Calculated properties

At the PBEsol, harmonic level, geikielite (magnesium titanate) in R3̄, rhombohedral (element: Ti) shows a root-mean-square displacement of Ti along one axis at 298 K by PBEsol of 0.063 Å.